Simulation summary

transition-state theory on r²SCAN+rVV10 predicts that one adsorbed Os atom on an Ta(110) substrate (remark: this method missed its lab check on barriers) has a rate per path of hopping in the easiest direction (25 °C) of 0.0050 s⁻¹, a rate per path of hopping in the easiest direction (100 °C) of 4.1 s⁻¹, a rate per path of hopping in the easiest direction (250 °C) of 8500 s⁻¹ and a rate per path of hopping in the easiest direction (400 °C) of 590000 s⁻¹.
transition-state theory on PBEsol with r²SCAN+rVV10's prefactor gives a vanadium adatom on platinum (111) (remark: the same calculation in r2SCAN+rVV10 missed its lab check on barriers; functionals disagree on its spin) a rate per path of hopping in the easiest direction (25 °C) of 530000 s⁻¹, a rate per path of hopping in the easiest direction (100 °C) of 1.2e+07 s⁻¹, a rate per path of hopping in the easiest direction (250 °C) of 4.3e+08 s⁻¹ and a rate per path of hopping in the easiest direction (400 °C) of 3.2e+09 s⁻¹.
transition-state theory on r²SCAN+rVV10 gives one adsorbed Bi atom on an Al(110) substrate (remark: this method missed its lab check on barriers) a rate per path of hopping in the easiest direction (25 °C) of 3.3 s⁻¹, a rate per path of hopping in the easiest direction (100 °C) of 670 s⁻¹, a rate per path of hopping in the easiest direction (250 °C) of 290000 s⁻¹ and a rate per path of hopping in the easiest direction (400 °C) of 8.3e+06 s⁻¹.
transition-state theory on rev-vdW-DF2 with r²SCAN+rVV10's prefactor predicts that a single Ni adatom on 4H-SiC(0001), with one H on each top Si atom (remark: the same calculation in r2SCAN+rVV10 missed its lab check on barriers) has a rate per path of hopping in the easiest direction (25 °C) of 780000 s⁻¹, a rate per path of hopping in the easiest direction (100 °C) of 1.8e+07 s⁻¹, a rate per path of hopping in the easiest direction (250 °C) of 6.8e+08 s⁻¹ and a rate per path of hopping in the easiest direction (400 °C) of 5e+09 s⁻¹.
transition-state theory on r²SCAN+rVV10 gives one adsorbed Zr atom on an Cu(111) substrate (remark: this method missed its lab check on barriers; functionals disagree on its spin; only a scale, as the barrier is under 3 kT) a rate per path of hopping in the easiest direction (25 °C) of 9.1e+11 s⁻¹, a rate per path of hopping in the easiest direction (100 °C) of 1e+12 s⁻¹, a rate per path of hopping in the easiest direction (250 °C) of 1.1e+12 s⁻¹ and a rate per path of hopping in the easiest direction (400 °C) of 1.2e+12 s⁻¹.
transition-state theory on rev-vdW-DF2 gives an adsorbed In monomer on the clean (001) surface of beta-Mo2N (remark: the same calculation in r2SCAN+rVV10 missed its lab check on barriers) a rate per path of hopping in the easiest direction (25 °C) of 6700 s⁻¹, a rate per path of hopping in the easiest direction (100 °C) of 380000 s⁻¹, a rate per path of hopping in the easiest direction (250 °C) of 3.7e+07 s⁻¹ and a rate per path of hopping in the easiest direction (400 °C) of 4.8e+08 s⁻¹.
transition-state theory on PBEsol with r²SCAN+rVV10's prefactor gives one adsorbed Hf atom on an Os(0001) substrate (remark: the same calculation in r2SCAN+rVV10 missed its lab check on barriers) a rate per path of hopping in the easiest direction (25 °C) of 69000 s⁻¹, a rate per path of hopping in the easiest direction (100 °C) of 2.2e+06 s⁻¹, a rate per path of hopping in the easiest direction (250 °C) of 1.1e+08 s⁻¹ and a rate per path of hopping in the easiest direction (400 °C) of 9.8e+08 s⁻¹.
transition-state theory on rev-vdW-DF2 with r²SCAN+rVV10's prefactor predicts that the Sn monomer on monolayer MoSe2 (remark: the same calculation in r2SCAN+rVV10 missed its lab check on barriers) has a rate per path of hopping in the easiest direction (25 °C) of 6.9e+08 s⁻¹, a rate per path of hopping in the easiest direction (100 °C) of 2.2e+09 s⁻¹ and a rate per path of hopping in the easiest direction (250 °C) of 8.4e+09 s⁻¹.
transition-state theory on r²SCAN+rVV10 gives a single Co adatom on Ru(0001) with Cu in a quarter of its top layer (remark: not checked against measurements; the slab's magnetism may be an artefact; the added element's arrangement is assumed) a rate per path of hopping in the easiest direction (25 °C) of 320000 s⁻¹, a rate per path of hopping in the easiest direction (100 °C) of 8.1e+06 s⁻¹, a rate per path of hopping in the easiest direction (250 °C) of 3.2e+08 s⁻¹ and a rate per path of hopping in the easiest direction (400 °C) of 2.4e+09 s⁻¹.
transition-state theory on rev-vdW-DF2 with r²SCAN+rVV10's prefactor predicts that one Cr atom adsorbed on bare NiSi(010) (Pnma, b < a and b < c) (remark: the same calculation in r2SCAN+rVV10 missed its lab check on barriers; the adatom is metastable, as it's lower once it enters or rearranges the surface; the thin slab distorts; the surface is metastable, as it has a lower form) has a rate per path of hopping in the easiest direction (25 °C) of 0.00018 s⁻¹, a rate per path of hopping in the easiest direction (100 °C) of 0.38 s⁻¹, a rate per path of hopping in the easiest direction (250 °C) of 2300 s⁻¹ and a rate per path of hopping in the easiest direction (400 °C) of 280000 s⁻¹.
transition-state theory on PBEsol with r²SCAN+rVV10's prefactor gives one adsorbed Sb atom on an Ir(111) substrate (remark: the same calculation in r2SCAN+rVV10 missed its lab check on barriers) a rate per path of hopping in the easiest direction (25 °C) of 1.8e+07 s⁻¹, a rate per path of hopping in the easiest direction (100 °C) of 1.9e+08 s⁻¹, a rate per path of hopping in the easiest direction (250 °C) of 2.8e+09 s⁻¹ and a rate per path of hopping in the easiest direction (400 °C) of 1.2e+10 s⁻¹.
transition-state theory on r²SCAN+rVV10 with PBEsol's prefactor gives a single W atom adsorbed on the Rh(111) surface at a biaxial tensile strain of 1.5% (remark: not checked against measurements; the slab's magnetism may be an artefact) a rate per path of hopping in the easiest direction (25 °C) of 30000 s⁻¹, a rate per path of hopping in the easiest direction (100 °C) of 1.2e+06 s⁻¹, a rate per path of hopping in the easiest direction (250 °C) of 8e+07 s⁻¹ and a rate per path of hopping in the easiest direction (400 °C) of 8.2e+08 s⁻¹.